First-principles data

formula  symmetry  method  result
cubic YIn7  Fm-3m, cubic  r²SCAN  Im ε_inter at ħω = 3 eV 9.0; Im ε_inter at ħω = 5 eV 3.0
rhombohedral Cs2BaZn3F12  R-3m, rhombohedral  r²SCAN  atomic volume 16 A^3/atom